First-principles data

| formula | case | functional | remark | result |
|---|---|---|---|---|
| oxygen vacancy close to the interface between amorphous SiO2 and (010) β-Ga2O3 | 2.4 Å into the β-Ga2O3 from interface 1, at a site bonded to 4 Ga | HSE06 | one site in one model; this method missed its lab check | 69Ga isotropic hyperfine interaction at the main spin-bearing atom, charge state +1 2563.5 MHz |
| N vacancy with 2 F atoms added near the interface between SiO2 and the polar faces of Al0.25Ga0.75N | 1.3 Å into the Al0.25Ga0.75N from interface 1, the metal face, (0001), of Al0.25Ga0.75N against SiO2 | HSE06 | one site in one model; this method missed its lab check | 69Ga isotropic hyperfine interaction at the main spin-bearing atom, charge state 0 5206.4 MHz |